Mo3Al2GeSi3 in C2
functional: r2SCAN+rVV10, for the best-conducting or the mean polarisation
remark: above a zero of ε1 at 0.86 eV that is too damped to count
energy of the lowest plasmon for the best-conducting or the mean polarisation: 20.82 eV

Mg12Y in I4/mmm, #139
functional: r2SCAN, for the best-conducting or the mean polarisation
energy of the lowest plasmon for the best-conducting or the mean polarisation: 11.08 eV

ZrHf4C4 in P-1, #2
functional: r2SCAN, for the best-conducting or the mean polarisation
remark: above a zero of ε1 at 0.82 eV that is too damped to count
energy of the lowest plasmon for the best-conducting or the mean polarisation: 20.04 eV

MgTb2 in I4/mmm, #139
functional: r2SCAN, for the best-conducting or the mean polarisation
remark: above a zero of ε1 at 1.56 eV that is too damped to count
energy of the lowest plasmon for the best-conducting or the mean polarisation: 12.01 eV